First-principles data

Formula  Case  Method  Remark  Result
reaction MoHCp2Cl* → MoCp2Cl* + H* on Mo(110)  -  rev-vdW-DF2  -  Mo–H distance in the transition state, breaking bond 2.36 Å; ν_imag of the transition state (magnitude, slab frozen) 407 cm^-1; q_Bader(ads) at the TS -2.63 e; zero-point energy correction to the forward activation energy -0.07 eV
TiO2(101) (anatase, clean surface)  N atom (bonded to 2 C and Si, and to Ti of the surface; one of 2 alike) of intact adsorbed SiH(NMe2)3, surface concentration Γ = 0.86 nm⁻²  r2SCAN on r2SCAN+rVV10 geometries  at best metastable, as a reacted form is lower  ground-state q_Bader(N) -1.47 e; Bader charge of N with the core hole (hole charge included) -1.31 e; Bader electron gain ΔN of the adsorbate in response to core ionization (overestimates the transferred charge) 0.18